First-principles data

Compound	Space group	System	Functional	Remark	Atomic volume [Å³/atom]
CaBa3Te4	Cmmm	-1% biaxial strain in the (001) plane	r²SCAN	-	40.6
ScTlF6	R-3	at 15 GPa	DFT-LDA	doubtful: it relaxed to a cell whose proportions differ from the given one's by over 8%	11.1